Within DFT-r2SCAN, KLiZnTe2 [P3m1] is found to have a min. optical phonon freq. at Γ (imag. as negative) of 52.76 cm-1.
KSeO2Cl [P21/m] was studied in DFT-r2SCAN, where its min. optical phonon freq. at Γ (imag. as negative) equals -27.41 cm-1, its one-third of the trace of the high-frequency dielectric tensor equals 3.645 and its mean long-wavelength refractive index equals 1.909.
Within PET-MAD-S 1.6+D3(BJ) (machine-learned potential), monoclinic BiAsTe₂S [P2/m] (using the BiSbTe₂S cell parameters) is found to have a min. optical phonon freq. at Γ (imag. as negative) of -81.00 cm-1.
Within HSE06+D3, ZrAs2O6F2 [P-3m1] (at 8 GPa) is found to have a min. optical phonon freq. at Γ (imag. as negative) of 70.98 cm-1.
tetragonal germania (GeO₂) [I4₁/amd] was studied in AM05, where its min. optical phonon freq. at Γ (imag. as negative) equals 190.6 cm-1.
orthorhombic CsRbNa₂Ti₂O₆ [Amm2] was studied in DFT-r2SCAN, where its min. optical phonon freq. at Γ (imag. as negative) equals 36.80 cm-1, its one-third of the trace of the high-frequency dielectric tensor equals 3.310 and its mean long-wavelength refractive index equals 1.819.
Bi2LuO4F [C2/m] was studied in DFT-PBEsol, where its min. optical phonon freq. at Γ (imag. as negative) equals 60.02 cm-1, its one-third of the trace of the high-frequency dielectric tensor equals 5.824 and its mean long-wavelength refractive index equals 2.413.
orthorhombic BaCaZnAg [Amm2] was studied in PET-OMAD-S (machine-learned potential), where its min. optical phonon freq. at Γ (imag. as negative) equals 75.88 cm-1.